Calculations on EuCo2Al9 intermetallic [P6/mmm, No. 191] with r2SCAN meta-GGA yield an electrons per atom (filled shells, Eu 5d) of 1.5, a band centre from the Fermi level (filled shells, Eu 5d) of -2.84 eV, an electrons per atom (filled shells, Eu 4f) of 6.9, a band centre from the Fermi level (filled shells, Eu 4f) of -0.42 eV, an electrons per atom (filled shells, Co 3d) of 8.1 and a band centre from the Fermi level (filled shells, Co 3d) of -2.17 eV.